[transition-state theory on RPBE//r2SCAN+rVV10] Si(001)-2×1 with Cl termination, reaction GeCl2(g) + Cl* → GeCl3* (insertion in a surface bond) at a surface Si atom, 2.36 nm² cell (remark: not checked against measurements): log10 of the barrier-crossing rate in s⁻¹ per vacant site from the gas phase at 400 °C and 1 Torr = -11.4, log10 of the barrier-crossing rate in s⁻¹ per vacant site from the gas phase at 600 °C and 1 Torr = -8.5, log10 of the barrier-crossing rate in s⁻¹ per vacant site from the gas phase at 800 °C and 1 Torr = -6.6, log10 of the barrier-crossing rate in s⁻¹ per vacant site from the gas phase at 1000 °C and 1 Torr = -5.3
[transition-state theory on ωB97M-V//r2SCAN+rVV10] hydroxylated α-Al2O3 substrate, (0001) face, bridging OH site density 15.3 nm⁻², reaction O-AlEt2* + H2O → O-AlEt(OH)* + C2H6 (co-reactant's ligand exchange; following O-H* + AlEt3 → O-AlEt2* + C2H6; the grafted Al is bonded to one O and one OH of the surface), 1.37 nm² cell (remark: r2SCAN+rVV10 missed its lab check on barriers): log10 r (r in s⁻¹ per free site), from the gas phase at 1 Torr and 100 °C = 0.8, log10 r (r in s⁻¹ per free site), from the gas phase at 1 Torr and 200 °C = 1.1, log10 r (r in s⁻¹ per free site), from the gas phase at 1 Torr and 300 °C = 1.3, log10 r (r in s⁻¹ per free site), from the gas phase at 1 Torr and 400 °C = 1.4, log10 of the rate constant in s⁻¹ from the adsorbed state at 100 °C = 3.3, log10 of the rate constant in s⁻¹ from the adsorbed state at 200 °C = 5.2
[transition-state theory on r2SCAN+rVV10] pristine (110) facet of GaP, reaction PH3(g) → PH2* + H* (dissociative adsorption; PH2 goes to the Ga atom and H to the P atom) at two bonded surface atoms (bare Ga and bare P), 1.25 nm² cell (remark: this method missed its lab check on barriers): log10 of the barrier-crossing rate in s⁻¹ per vacant site from the gas phase at 400 °C and 1 Torr = -0.4, log10 of the barrier-crossing rate in s⁻¹ per vacant site from the gas phase at 550 °C and 1 Torr = 0.2, log10 of the barrier-crossing rate in s⁻¹ per vacant site from the gas phase at 700 °C and 1 Torr = 0.6, log10 of the rate constant (s⁻¹) for reaction from the adsorbed state at 400 °C = 3.8, log10 of the rate constant (s⁻¹) for reaction from the adsorbed state at 550 °C = 5.4, log10 of the rate constant (s⁻¹) for reaction from the adsorbed state at 700 °C = 6.6
[transition-state theory on ωB97M-V//r2SCAN+rVV10] hydroxylated α-cristobalite SiO2(101) with 4.9 single silanols per nm², etch step (*O)3Si(OH) + HBr(g) → (*O)3SiBr + H2O(g) (HBr replacing OH), 1.63 nm² cell (remark: r2SCAN+rVV10 missed its lab check on barriers): log10 r (r in s⁻¹ per free site) from the gas phase at 1 Torr, 25 °C = -11.6, log10 r (r in s⁻¹ per free site) from the gas phase at 1 Torr, 250 °C = -5.6, log10 r (r in s⁻¹ per free site) from the gas phase at 1 Torr, 600 °C = -2.3, log10 of the rate constant (s⁻¹) from the adsorbed state at 25 °C = -5.3, log10 of the rate constant (s⁻¹) from the adsorbed state at 250 °C = 2.4
[transition-state theory on HSE06-D3(BJ)//r2SCAN+rVV10] Ge(110) surface with its remaining dangling bonds terminated by H, reaction NH3(g) → NH2* + H* (dissociative adsorption) at two bonded surface atoms (bare Ge and bare Ge), 1.36 nm² cell (remark: r2SCAN+rVV10 missed its lab check on barriers): log10 r (r in s⁻¹ per free site), from the gas phase at 1 Torr and 300 °C = -1.2, log10 r (r in s⁻¹ per free site), from the gas phase at 1 Torr and 400 °C = -0.7, log10 r (r in s⁻¹ per free site), from the gas phase at 1 Torr and 500 °C = -0.3, log10 of the rate constant in s⁻¹ from the adsorbed state at 300 °C = -0.2, log10 of the rate constant in s⁻¹ from the adsorbed state at 400 °C = 1.7, log10 of the rate constant in s⁻¹ from the adsorbed state at 500 °C = 3.1
[transition-state theory on HSE06-D3(BJ)//r2SCAN+rVV10] F-terminated Si0.5Ge0.5(100)-(2×1) surface with one F per dimer atom, etch step (*Si)2(*SiF)GeF + HF(g) → (*Si)2GeF2 + *SiHF (HF breaking the Ge-Si dimer bond), at a site where one Ge atom starts bonded to F at 1.74, Si at 2.40, Si at 2.41, Si at 2.46 Å, 1.22 nm² cell (remark: r2SCAN+rVV10 missed its lab check on barriers; one random arrangement of the alloy): log10 r (r in s⁻¹ per free site) from the gas phase at 1 Torr, 25 °C = -17.9, log10 r (r in s⁻¹ per free site) from the gas phase at 1 Torr, 250 °C = -8.9, log10 r (r in s⁻¹ per free site) from the gas phase at 1 Torr, 600 °C = -4.0, log10 of the rate constant (s⁻¹) from the adsorbed state at 25 °C = -12.6, log10 of the rate constant (s⁻¹) from the adsorbed state at 250 °C = -1.6, log10 of the rate constant (s⁻¹) from the adsorbed state at 600 °C = 4.2
[transition-state theory on HSE06-D3(BJ)//r2SCAN+rVV10] β-Si3N4(0001) with 6.0 NH2 and 6.0 NH per nm², etch step (*N)2(*NH)Si(NH2) + H2O(g) → (*N)2Si(NH2)(OH)···*NH2 (H2O adding across the Si-N back bond (to *NH)), 1.50 nm² cell (remark: r2SCAN+rVV10 missed its lab check on barriers): log10 r (r in s⁻¹ per free site) from the gas phase at 1 Torr, 25 °C = -24.3, log10 r (r in s⁻¹ per free site) from the gas phase at 1 Torr, 250 °C = -13.2, log10 r (r in s⁻¹ per free site) from the gas phase at 1 Torr, 600 °C = -7.1, log10 of the rate constant (s⁻¹) from the adsorbed state at 25 °C = -20.1, log10 of the rate constant (s⁻¹) from the adsorbed state at 250 °C = -6.4, log10 of the rate constant (s⁻¹) from the adsorbed state at 600 °C = 0.9
[transition-state theory on ωB97M-V//r2SCAN+rVV10] fluorinated ZnO(10-10) in the wurtzite structure, 11.9×10¹⁴ F/cm², ligand transfer F* + SOCl2 → Cl* + SOFCl, which hands Cl to a top Zn atom (originally bonded to 4 F and 1 O), 1.34 nm² cell (remark: r2SCAN+rVV10 missed its lab check on barriers; the products lie above the transition state; the surface is metastable, as it has a lower form): log10 r (r in s⁻¹ per free site) from the gas phase at 1 Torr, 150 °C = -2.8, log10 r (r in s⁻¹ per free site) from the gas phase at 1 Torr, 250 °C = -2.2, log10 r (r in s⁻¹ per free site) from the gas phase at 1 Torr, 350 °C = -1.7, log10 of the rate constant (s⁻¹) from the adsorbed state at 150 °C = 3.5, log10 of the rate constant (s⁻¹) from the adsorbed state at 250 °C = 5.2, log10 of the rate constant (s⁻¹) from the adsorbed state at 350 °C = 6.4
[transition-state theory on ωB97M-V//r2SCAN+rVV10] otherwise H-covered 4H-SiC(11-20), reaction SiCl4(g) → SiCl3* + Cl* (dissociative adsorption; SiCl3 goes to the C atom and Cl to the Si atom) at two bonded surface atoms (bare Si and bare C), 1.07 nm² cell (remark: r2SCAN+rVV10 missed its lab check on barriers): log10 r (r in s⁻¹ per free site), from the gas phase at 1 Torr and 1100 °C = 1.3, log10 r (r in s⁻¹ per free site), from the gas phase at 1 Torr and 1350 °C = 1.4, log10 r (r in s⁻¹ per free site), from the gas phase at 1 Torr and 1600 °C = 1.5, log10 of the rate constant in s⁻¹ from the adsorbed state at 1100 °C = 9.7, log10 of the rate constant in s⁻¹ from the adsorbed state at 1350 °C = 10.0, log10 of the rate constant in s⁻¹ from the adsorbed state at 1600 °C = 10.2
[transition-state theory on r2SCAN+rVV10] clean Si0.75Ge0.25(001)-2×1, strained to the lattice of Si (−1.0%), reaction PH3(g) → PH2* + H* (dissociative adsorption; PH2 goes to the Si atom and H to the Ge atom) at the two atoms of one dimer (bare Si and bare Ge), 2.36 nm² cell (remark: this method missed its lab check on barriers; one random arrangement of the alloy): log10 r (r in s⁻¹ per free site), from the gas phase at 1 Torr and 600 °C = 4.5, log10 r (r in s⁻¹ per free site), from the gas phase at 1 Torr and 800 °C = 4.1, log10 r (r in s⁻¹ per free site), from the gas phase at 1 Torr and 1000 °C = 3.9, log10 of the rate constant in s⁻¹ from the adsorbed state at 400 °C = 6.6, log10 of the rate constant in s⁻¹ from the adsorbed state at 600 °C = 8.0, log10 of the rate constant in s⁻¹ from the adsorbed state at 800 °C = 8.8
[transition-state theory on ωB97M-V//r2SCAN+rVV10] clean InP(001)-(2×4) with surface heterodimers, reaction SiH4(g) → SiH3* + H* (dissociative adsorption; SiH3 goes to the P atom and H to the In atom) at the two atoms of one dimer (bare In and bare P), 2.77 nm² cell (remark: r2SCAN+rVV10 missed its lab check on barriers): log10 r (r in s⁻¹ per free site), from the gas phase at 1 Torr and 400 °C = -2.8, log10 r (r in s⁻¹ per free site), from the gas phase at 1 Torr and 550 °C = -1.7, log10 r (r in s⁻¹ per free site), from the gas phase at 1 Torr and 700 °C = -0.9, log10 of the rate constant in s⁻¹ from the adsorbed state at 400 °C = 4.7
[transition-state theory on ωB97M-V//r2SCAN+rVV10] HfF4(100), ligand transfer F* + SiHCl(CH3)2 → Cl* + SiHF(CH3)2, which hands Cl to a top Hf atom (originally bonded to 6 F), 1.52 nm² cell (remark: r2SCAN+rVV10 missed its lab check on barriers): log10 r (r in s⁻¹ per free site) from the gas phase at 1 Torr, 150 °C = 1.3, log10 r (r in s⁻¹ per free site) from the gas phase at 1 Torr, 250 °C = 1.0, log10 r (r in s⁻¹ per free site) from the gas phase at 1 Torr, 350 °C = 0.9, log10 of the rate constant (s⁻¹) from the adsorbed state at 150 °C = 1.9, log10 of the rate constant (s⁻¹) from the adsorbed state at 250 °C = 3.9, log10 of the rate constant (s⁻¹) from the adsorbed state at 350 °C = 5.2